r²SCAN+rVV10 run on Hf0.5Zr0.5O2 in the antipolar Pbca structure with a cation-site Ti doping level of 6.25%, epitaxial constraint: polar phase (001), biaxial strain 0%, orientation of lowest energy for this phase, 1 SQS, Hf15Zr15Ti2O64 finished: effective coordination number around Ti = 6.4, average first-shell bond length of Ti = 2.044 angstrom, effective coordination number around Hf = 6.9, average first-shell bond length of Hf = 2.133 angstrom, effective coordination number around Zr = 6.8, average first-shell bond length of Zr = 2.144 angstrom
r²SCAN+rVV10 run on HfO2:Ti (Pca2₁, Ti on 6.25% of cation sites), epitaxial constraint: polar phase (111), biaxial strain +2%, orientation of lowest energy for this phase, 1 SQS, Hf30Ti2O64 finished: effective coordination number around Ti = 5.5, average first-shell bond length of Ti = 1.990 angstrom, effective coordination number around Hf = 6.6, average first-shell bond length of Hf = 2.135 angstrom, effective coordination number around O = 3.3, average first-shell bond length of O = 2.124 angstrom